First-principles data

Compound	Symmetry	System	Functional	Cell volume per atom [A^3/atom]
WMoS2Se2	Pm	-3% biaxial strain in the (001) plane	rev-vdW-DF2	18.4
HfZrNbN3	P-3m1	-	PET-OMat-S (machine-learned potential)	11.6